First-principles data

tantalum platinum sulfide Ta$_2$PtS$_6$ (C2/m) by r2SCAN+rVV10 => interband contribution to ε$_2$ at 3 eV 6.5, interband contribution to ε$_2$ at 5 eV 10